Calculated properties

[r2SCAN] V3IrC in Pm-3m, cubic: formation energy from the elements = -0.44 eV per atom